Calculated properties

VAl2W3 (P4/mmm, no. 123)
functional: DFT-r2SCAN
computed Eg: 0.0 eV

YNi2Si2 (I4/mmm, no. 139)
functional: DFT (LDA)
density of states within about 0.2 eV of the Fermi energy: 0.595 states/eV per atom

MgCdPbZnSe4 (I-4, no. 82), -1% uniaxial strain along [110]
functional: DFT-r2SCAN
volume: 29 Å³ per atom

GeSi4C (Cm, no. 8)
functional: DFT-HSE06
formation enthalpy: 0.2 eV per atom